DFT results

SrB2O4 in Cccm; r2SCAN; ΔHf -2.83 eV per atom
YAuTe2 in Ima2; r2SCAN+rVV10; E_above_hull 32 meV atom⁻¹; atomisation energy per atom 4.33 eV per atom; calculated density 8.19 g/cm^3; formation energy E_f calculated with spin–orbit coupling (SOC) -1.029 eV per atom